DFT results

Crystal  Symmetry  Case  Functional  E_vac − EF [eV]
Ba7Al13  P-3m1  (10-11) surface, ending in Al over Al and Ba  r²SCAN  2.2
C1 Sc3 (10-11)  R-3m  outermost layer Sc, subsurface Sc and C  r²SCAN  3.1
Ag3F4  P63/m  (10-10) surface, ending in Ag over F  r²SCAN  5.6
tetragonal spinel CuMn2O4 (001)  -  outermost layer half a layer of Cu, subsurface 2 O  r²SCAN  4.5
Ba7Al4Ge9  Fmm2  (010) surface, ending in 2 Ba over Ge  r²SCAN  1.8
Cu2HgGeTe2S2  Fmm2  (111) surface, ending in Hg over S  r²SCAN  5.4
Ni1 Pd5 (103)  P4/mmm  outermost layer Ni1 Pd5, subsurface Ni1 Pd5  r²SCAN  5.0
Ga1 In2 Pd1 Pt2 Zr3 (011)  Amm2  outermost layer ZrIn, subsurface Pd  r²SCAN  4.3
Al9 Pd2 Sr1 (100)  I41/amd  outermost layer 2 Al, subsurface 2 Al and Pd  r²SCAN  4.4
Ni3 Pt3 Sc2 (010)  Pmmm  outermost layer Ni2Pt2, subsurface Sc2NiPt  r²SCAN  4.8
Hf2In  I4/mmm  (101) surface, ending in half a plane of In over Hf  r²SCAN  3.9
FeB-type ZrGe (100)  -  outermost layer Ge, subsurface Zr  r²SCAN  4.8